Calculated properties

Calculations on TiZr₅N₆ [C2/m] with PBEsol yield a modulus of rigidity of 158 GPa and a modulus of elasticity of 397 GPa.